Si2GeC3 (Cm) (Cm order with 33% unlike pairs) was studied in GAM (remark: doubtful: it includes the strain energy of another functional's geometry), where its configurational energy relative to the ordered Cm structure containing 50% unlike pairs equals 6.280 meV atom⁻¹. Sn2SSe3 (Cm) (Cm order with 46% unlike pairs) was studied in r²SCAN+D3(BJ), where its configurational energy relative to the ordered Cm structure containing 50% unlike pairs equals 0.107 meV atom⁻¹. Within r²SCAN0, Sn4SeS3 (P-1) (remark: doubtful: it includes the strain energy of another functional's geometry) is found to have a configurational energy relative to the ordered Cm structure containing 50% unlike pairs of -0.168 meV atom⁻¹. Li3AsSSe3 (Amm2) (Cm order with 42% unlike pairs) was studied in mBEEF (remark: doubtful: it includes the strain energy of another functional's geometry), where its configurational energy relative to the ordered Cm structure containing 50% unlike pairs equals 181.1 meV atom⁻¹.